With PBEsol ΔSCF on r2SCAN+rVV10 geometries, we obtain for a surface Zn atom (bonded to 3 O, and to Cl of the adsorbate; 1.3 Å below the adsorbate-free surface's top heavy atom) beside reacted SiH2Cl2 (split into ClH2Si (on O) and Cl (on Zn)) on ZnO(0001) (wurtzite, hydroxylated, 5.6 bridging OH/nm²) (θ = 0.92 nm⁻²) (remark: its lab check passed, but had no case like this; the slab has an unscreened polarization field; the slab's own field lowers the top's lines by roughly 0.2 eV against the substrate's; its calibration, in a metal, may not carry over; other products may be lower) an EB(Zn 2p3/2) (adsorbate-free surface E_vac = 0, calibrated to one experimental line) of 1024.37 eV.